Simulation summary

formula & space group & system & method & remark & ρ(300 K) [μΩ·cm] & expt. \\
\hline
V2TaSi2 & P4/mbm & - & DFT (PBEsol) & doubtful & 88.0 & - \\
Cu6AgIr & P4/mmm & - & DFT (PBEsol) & - & 7.4 & - \\
Al9NbTa2 & Fmmm & - & DFT (PBEsol) & doubtful & 24.3 & - \\
Al5CuRu4 & P4/mmm & - & DFT (PBEsol) & - & 11.9 & - \\
Ti3NbAl2N2 & P3m1 & - & r2SCAN meta-GGA & - & 27.0 & - \\
Ru7Cu & Fm-3m & - & DFT (PBEsol) & - & 24.0 & - \\
C54 titanium disilicide & - & - & DFT (PBEsol) & - & 10.8 & resistivity 15 μΩ cm (bulk) \\
Sc4NiIr3 & I4/mmm & - & DFT (PBEsol) & - & 8.7 & - \\
Ir2CaSiP & I4mm & on the lattice of CaCo2SiP & DFT (PBEsol) & - & 13.7 & - \\
CuIr2Ag & P4/mmm & - & r2SCAN meta-GGA & - & 24.3 & - \\
Mo2C & R-3m & - & DFT (PBEsol) & - & 12.5 & Mo2C (hexagonal, P63/mmc): resistivity 57 μΩ cm \\
Al6PdLa2 & P-3m1 & - & r2SCAN meta-GGA & - & 73.4 & - \\
WGeSi & P4/mmm & - & DFT (PBEsol) & - & 21.8 & - \\
Sc3Ag2Al & P-3m1 & - & r2SCAN meta-GGA & - & 44.7 & - \\
Y4Rh3Pd & P4/mmm & - & r2SCAN meta-GGA & - & 9.1 & - \\
V2RhC & R-3m & - & DFT (PBEsol) & - & 22.4 & - \\
CuNbBaAs2 & I-4m2 & - & DFT (PBEsol) & - & 112.3 & - \\
Pt3Ir & Pm-3m & - & DFT (PBEsol) & - & 8.0 & - \\
TiWPtAl5 & Pmm2 & - & DFT (PBEsol) & - & 56.7 & - \\
Ga3Ru2Y & P6/mmm & - & DFT (PBEsol) & - & 52.9 & - \\
Sn2Al3RuY3 & P-62m & on the lattice of Sc3RuAl3Sn2 & r2SCAN meta-GGA & - & 59.8 & - \\
W3Ta & P4/nmm & - & r2SCAN meta-GGA & - & 4.6 & - \\
AuPtSr2 & P4/mmm & - & r2SCAN meta-GGA & - & 13.7 & - \\
NiIrTa & P63/mmc & - & DFT (PBEsol) & - & 22.9 & - \\